First-principles data

1. an antiparallel bilayer of MoSe2 on WSe2 in AbA CbC stacking, sites lettered from the bottom, anions in capitals, strained to a common lattice, doped by two symmetric gates, carriers at 300 K, atoms held fixed: r²SCAN+rVV10 (remark: not checked against measurements; rough if the carriers fill a light pocket) Fermi level (VBM set to zero) when doped with 3×10¹³ holes per square centimetre -40 meV, Fermi level (VBM set to zero) when doped with 1×10¹³ holes per square centimetre 8 meV, Fermi level (VBM set to zero) when doped with 0.3×10¹³ holes per square centimetre 45 meV, Fermi level relative to the conduction band minimum at an electron density of 0.3×10¹³ cm⁻² -33 meV, Fermi level relative to the conduction band minimum at an electron density of 1×10¹³ cm⁻² 2 meV, Fermi level relative to the conduction band minimum at an electron density of 3×10¹³ cm⁻² 26 meV
2. bilayer H-MoTe2 with 3R-type AbA BcB stacking, stacking written from the bottom layer up, anion sites capitalized, field-effect doping with two symmetric gates, 300 K electronic temperature, no relaxation upon doping: rev-vdW-DF2 with spin-orbit coupling (remark: not checked against measurements; rough if the carriers fill a light pocket) Fermi level (VBM set to zero) when doped with 3×10¹³ holes per square centimetre -39 meV, Fermi level (VBM set to zero) when doped with 1×10¹³ holes per square centimetre -5 meV, Fermi level (VBM set to zero) when doped with 0.3×10¹³ holes per square centimetre 28 meV, Fermi level relative to the conduction band minimum at an electron density of 0.3×10¹³ cm⁻² -73 meV, Fermi level relative to the conduction band minimum at an electron density of 1×10¹³ cm⁻² -39 meV, Fermi level relative to the conduction band minimum at an electron density of 3×10¹³ cm⁻² -5 meV
3. a 3-layer stack of WS2 in AbA CaC AbA stacking, sites lettered from the bottom, anions in capitals, doped by two symmetric gates, carriers at 300 K, atoms held fixed: rev-vdW-DF2 (remark: not checked against measurements; rough if the carriers fill a light pocket) Fermi level (VBM set to zero) when doped with 3×10¹³ holes per square centimetre -91 meV, Fermi level (VBM set to zero) when doped with 1×10¹³ holes per square centimetre -20 meV, Fermi level (VBM set to zero) when doped with 0.3×10¹³ holes per square centimetre 22 meV, Fermi level relative to the conduction band minimum at an electron density of 0.3×10¹³ cm⁻² -78 meV, Fermi level relative to the conduction band minimum at an electron density of 1×10¹³ cm⁻² -45 meV, Fermi level relative to the conduction band minimum at an electron density of 3×10¹³ cm⁻² -11 meV
4. 3-layer MoSe2 slab with the stacking sequence AbA-CaC-AbA, stacking written from the bottom layer up, anion sites capitalized, field-effect doping with two symmetric gates, 300 K electronic temperature, no relaxation upon doping: r²SCAN+rVV10 (remark: not checked against measurements; rough if the carriers fill a light pocket) Fermi level (VBM set to zero) when doped with 3×10¹³ holes per square centimetre -66 meV, Fermi level (VBM set to zero) when doped with 1×10¹³ holes per square centimetre -9 meV, Fermi level (VBM set to zero) when doped with 0.3×10¹³ holes per square centimetre 31 meV, Fermi level relative to the conduction band minimum at an electron density of 0.3×10¹³ cm⁻² -72 meV, Fermi level relative to the conduction band minimum at an electron density of 1×10¹³ cm⁻² -39 meV, Fermi level relative to the conduction band minimum at an electron density of 3×10¹³ cm⁻² -7 meV
5. 4 ML MoS2 with layer sequence (AbA)(BcB)(CaC)(AbA), stacking written from the bottom layer up, anion sites capitalized, field-effect doping with two symmetric gates, 300 K electronic temperature, no relaxation upon doping: rev-vdW-DF2 (remark: not checked against measurements; rough if the carriers fill a light pocket) Fermi level (VBM set to zero) when doped with 3×10¹³ holes per square centimetre -84 meV, Fermi level (VBM set to zero) when doped with 1×10¹³ holes per square centimetre -19 meV, Fermi level (VBM set to zero) when doped with 0.3×10¹³ holes per square centimetre 23 meV, Fermi level relative to the conduction band minimum at an electron density of 0.3×10¹³ cm⁻² -75 meV, Fermi level relative to the conduction band minimum at an electron density of 1×10¹³ cm⁻² -42 meV, Fermi level relative to the conduction band minimum at an electron density of 3×10¹³ cm⁻² -11 meV
6. 4-layer stack of InSe in AbbA BccB CaaC AbbA stacking, stacking written from the bottom layer up, anion sites capitalized, field-effect doping with two symmetric gates, 300 K electronic temperature, no relaxation upon doping: rev-vdW-DF2 (remark: not checked against measurements; rough if the carriers fill a light pocket) Fermi level (VBM set to zero) when doped with 3×10¹³ holes per square centimetre 7 meV, Fermi level (VBM set to zero) when doped with 1×10¹³ holes per square centimetre 45 meV, Fermi level (VBM set to zero) when doped with 0.3×10¹³ holes per square centimetre 78 meV, Fermi level relative to the conduction band minimum at an electron density of 0.3×10¹³ cm⁻² 71 meV, Fermi level relative to the conduction band minimum at an electron density of 1×10¹³ cm⁻² 152 meV, Fermi level relative to the conduction band minimum at an electron density of 3×10¹³ cm⁻² 404 meV
7. 3-layer stack of BN in Ab Bc Ab stacking, stacking written from the bottom layer up, anion sites capitalized, field-effect doping with two symmetric gates, 300 K electronic temperature, no relaxation upon doping: r²SCAN+rVV10 (remark: not checked against measurements; rough if the carriers fill a light pocket) Fermi level (VBM set to zero) when doped with 3×10¹³ holes per square centimetre -5 meV, Fermi level (VBM set to zero) when doped with 1×10¹³ holes per square centimetre 31 meV, Fermi level (VBM set to zero) when doped with 0.3×10¹³ holes per square centimetre 64 meV
8. 4-layer WSe2 slab with the stacking sequence AbA BcB AbA BcB, stacking written from the bottom layer up, anion sites capitalized, field-effect doping with two symmetric gates, 300 K electronic temperature, no relaxation upon doping: rev-vdW-DF2 (remark: not checked against measurements; rough if the carriers fill a light pocket) Fermi level (VBM set to zero) when doped with 3×10¹³ holes per square centimetre -59 meV, Fermi level (VBM set to zero) when doped with 1×10¹³ holes per square centimetre -12 meV, Fermi level (VBM set to zero) when doped with 0.3×10¹³ holes per square centimetre 28 meV, Fermi level relative to the conduction band minimum at an electron density of 0.3×10¹³ cm⁻² -66 meV, Fermi level relative to the conduction band minimum at an electron density of 1×10¹³ cm⁻² -32 meV, Fermi level relative to the conduction band minimum at an electron density of 3×10¹³ cm⁻² 3 meV
9. AbC AcB-stacked antiparallel bilayer SnS2, stacking written from the bottom layer up, anion sites capitalized, field-effect doping with two symmetric gates, 300 K electronic temperature, no relaxation upon doping: rev-vdW-DF2 (remark: not checked against measurements; rough if the carriers fill a light pocket) Fermi level (VBM set to zero) when doped with 3×10¹³ holes per square centimetre 20 meV, Fermi level (VBM set to zero) when doped with 1×10¹³ holes per square centimetre 50 meV, Fermi level (VBM set to zero) when doped with 0.3×10¹³ holes per square centimetre 82 meV, Fermi level relative to the conduction band minimum at an electron density of 0.3×10¹³ cm⁻² -39 meV, Fermi level relative to the conduction band minimum at an electron density of 1×10¹³ cm⁻² 0 meV, Fermi level relative to the conduction band minimum at an electron density of 3×10¹³ cm⁻² 53 meV